Simulation summary

According to r²SCAN+rVV10, LiCl (100)/Ba2ZrS4 (001), coincidence cell 2 has a W_sep of 0.384 J/m^2, a shortest interfacial contact distance of 2.46 angstrom and an interface dipole (ID) of 0.523 eV.
According to r²SCAN+rVV10, BeTe (110)/BP (110) has a W_sep of 0.923 J/m^2, a shortest interfacial contact distance of 2.02 angstrom and an interface dipole (ID) of -1.07 eV.
According to r²SCAN+rVV10, LaCd (100)/CaO (100) (remark: this method failed a lab check: work of separation) has a W_sep of 0.733 J/m^2.
At the r²SCAN+rVV10 with HSE06 band edges level, the 2D heterostructure WSSe/PtSSe shows a conduction band step from PtSSe to WSSe of 0.536 eV.
At the r²SCAN+rVV10 level, Ba2MgWO6 (100)/SiGe (110), coincidence cell 2 shows a W_sep of 1.20 J/m^2, a shortest interfacial contact distance of 1.68 angstrom and an interface dipole (ID) of -4.08 eV.
At the a dielectric-dependent hybrid with spin–orbit coupling level, the junction between β-Al0.5In0.25Ga1.25O3 and β-(Al0.75Ga0.25)2O3, pseudomorphic on β-Al0.5Ga1.5O3(010) (remark: this method failed a lab check: barrier for holes) shows a valence band step from β-(Al0.75Ga0.25)2O3 to β-Al0.5In0.25Ga1.25O3 of 0.262 eV.
At the r²SCAN+rVV10 level, SnS2 (0001)/rhombohedral InSe (0001) shows a W_sep of 0.219 J/m^2, a shortest interfacial contact distance of 3.54 angstrom and an interface dipole (ID) of -0.0300 eV.
According to r²SCAN+rVV10, V3Sn (100)/AlN (10-10) has a shortest interfacial contact distance of 1.98 angstrom and an interface dipole (ID) of 1.18 eV.
According to r²SCAN+rVV10 with HSE06 band edges, PbTi3O7 (001) with a CaHCl (001) overlayer has a valence band step from PbTi3O7 to CaHCl of 0.527 eV and a conduction band step from PbTi3O7 to CaHCl of 2.16 eV.
At the r2SCAN level, Mo2Ni3P (space group P63/mmc) (metal: Zn, role: anode) shows an average discharge voltage to a 0.05 V cutoff vs. Zn metal of 0.08 V, a specific capacity Q for Zn at potentials ≥ 0.05 V of 2620 mAh/g and a volume expansion on discharge to 0.05 V vs. Zn metal of 382 %.
According to r²SCAN+rVV10 with HSE06 band edges, Sb2Se3 (101) with a CaS (100) overlayer, coincidence cell 2 has a valence band step from Sb2Se3 to CaS of -0.0579 eV and a conduction band step from Sb2Se3 to CaS of 2.00 eV.
According to r2SCAN, Zr3NbN (space group Pm-3m, cubic) has a theoretical VBM–CBM gap of 0.00 eV.
At the r²SCAN+rVV10 level, Al (100)/CoCr2O4 (110) (remark: this method failed a lab check: work of separation) shows a W_sep of 2.22 J/m^2.
According to HSE06 with spin-orbit coupling where it matters, at 300 K, Cd9O2S7 (space group P-4m2, tetragonal) (carriers: electrons) has an n-type DOS effective mass m_d* at the HSE06 level of 0.36 m_0.
According to r2SCAN, Zr3P (space group I-4) has an atomic volume of 19.8 Å^3/atom.
According to r²SCAN+rVV10, NbIr3 (100)/B4C (010) (remark: this method failed a lab check: work of separation) has a W_sep of 4.51 J/m^2.